Computed values

PET-OMat-S (machine-learned potential) predicts that ZrPdSi (P-62m) has a Voigt–Reuss–Hill shear modulus of 69.94 GPa, an E_VRH of 181.7 GPa, an elastic constant C11 of 227.8 GPa, an elastic constant C12 of 107.5 GPa, an elastic constant C13 of 117.5 GPa and an elastic constant C33 of 213.8 GPa.